V_Si–2H near the a-SiO2/a-InGaZnO4 interface, 1.8 Å into the a-SiO2 from interface 1 by HSE06 (remark: one site in one model; a metastable level; includes a wider rearrangement of the stack; this method missed its lab check) -> transition level above valence band of amorphous InGaZnO4 (+2/+1) 1.64 eV, transition level above valence band of amorphous InGaZnO4 (+1/0) 1.54 eV